{"formula": "NbBiNaKO6", "sg": "F-43m", "xc": "PBEsol", "remark": "doubtful: the cell and its end members may not have kept one structure", "mixing energy relative to K2BiNbO6 and Na2BiNbO6 in the Fm-3m structure [meV/atom]": 1.486}